Compound; Symmetry; System; Functional; Result; experimental value
LaNi2NO5; P1; -; r2SCAN+U; "density 5.13 g/cm³; energy above competing phases 62 meV/atom"; -
PtSc2S4; P-1; -; r2SCAN+rVV10; "density 4.82 g/cm³; energy above competing phases 132 meV/atom; cohesive energy 5.43 eV/atom"; -
P4S10; Cc; -; r2SCAN+rVV10; "density 1.78 g/cm³; cohesive energy 3.39 eV/atom"; P4S10 (P4S10, P-1): density = 2.09 g/cm³
Fe8NiPt7; P4/mmm; -; r2SCAN meta-GGA; "density 14.28 g/cm³; energy above competing phases 5 meV/atom; cohesive energy 5.42 eV/atom; states at Fermi level 0.56 per eV per atom"; -
Ag3ScGeO5; P21/c; -; r2SCAN meta-GGA; "density 6.45 g/cm³; energy above competing phases 82 meV/atom; cohesive energy 4.59 eV/atom"; -
Ag2Bi4Se7; R-3m; -; r2SCAN+D4; "density 7.67 g/cm³; states at Fermi level 0.054 per eV per atom"; -
CaGe2Bi2; R-3m; -; r2SCAN meta-GGA; "density 7.02 g/cm³; energy above competing phases 240 meV/atom; cohesive energy 3.02 eV/atom; states at Fermi level 0.06 per eV per atom"; -
MnBe6Al2; Imm2; -; r2SCAN meta-GGA; "density 3.13 g/cm³; cohesive energy 3.83 eV/atom; states at Fermi level 0.204 per eV per atom"; -
Hg2Zn3Te5; P-4m2; -; r2SCAN+rVV10; "density 6.69 g/cm³; energy above competing phases 12 meV/atom; cohesive energy 2.28 eV/atom"; -
Ac2FeAlO6; R32; -; r2SCAN+U; "density 8.70 g/cm³; energy above competing phases 10 meV/atom"; -
AgC2Sb; P-1; -; r2SCAN+rVV10; "density 6.21 g/cm³; energy above competing phases 42 meV/atom; cohesive energy 5.30 eV/atom; states at Fermi level 0.10 per eV per atom"; -
CuSe; P63mc; no spin; r2SCAN+rVV10; "density 5.98 g/cm³; cohesive energy 3.57 eV/atom; states at Fermi level 0.707 per eV per atom"; "CuSe (P63/mmc): cohesive energy = 3.12 eV per atom (heats of formation); CuSe (α, klockmannite, P63/mmc): density = 6.03 g/cm³ (directly measured density)"
Mn4Rh3Pt; I4/mmm; -; r2SCAN meta-GGA; "density 10.77 g/cm³; energy above competing phases 17 meV/atom; cohesive energy 4.86 eV/atom; states at Fermi level 1.05 per eV per atom"; -
CoGeMoSe6; Pca21; -; r2SCAN+rVV10; "density 5.54 g/cm³; energy above competing phases 102 meV/atom; cohesive energy 3.84 eV/atom; states at Fermi level 0.10 per eV per atom"; -
W4Si3; I-43d; -; r2SCAN meta-GGA; "density 13.00 g/cm³; cohesive energy 6.49 eV/atom; states at Fermi level 0.295 per eV per atom"; -
FePd2Al3; P-3m1; -; r2SCAN meta-GGA; "density 7.10 g/cm³; energy above competing phases 43 meV/atom; cohesive energy 4.60 eV/atom; states at Fermi level 0.34 per eV per atom"; -
CuSiO3; Amm2; -; r2SCAN+U+rVV10; "density 3.65 g/cm³; energy above competing phases 71 meV/atom"; -
LiYZrON2; Imm2; -; r2SCAN+rVV10; "density 5.05 g/cm³; energy above competing phases 48 meV/atom; cohesive energy 6.31 eV/atom"; -
Ni3CuGeSi3; Pm; -; r2SCAN+rVV10; "density 6.58 g/cm³; energy above competing phases 102 meV/atom; cohesive energy 4.94 eV/atom; states at Fermi level 0.29 per eV per atom"; -
CuGa; P4/mmm; -; r2SCAN meta-GGA; "density 7.89 g/cm³; cohesive energy 3.44 eV/atom; states at Fermi level 0.269 per eV per atom"; -
NiCoO2; Pnnm; -; r2SCAN+U; density 6.55 g/cm³; -
Nb7S8; P3m1; -; r2SCAN meta-GGA; "density 5.93 g/cm³; energy above competing phases 54 meV/atom; cohesive energy 5.75 eV/atom; states at Fermi level 0.56 per eV per atom"; -
LiB2H7; P4122; -; r2SCAN meta-GGA; "density 0.67 g/cm³; energy above competing phases 61 meV/atom; cohesive energy 3.24 eV/atom"; -
Pt2SnVSe6; P63/mcm; -; r2SCAN+rVV10; "density 7.09 g/cm³; energy above competing phases 195 meV/atom; cohesive energy 4.12 eV/atom; states at Fermi level 0.41 per eV per atom"; -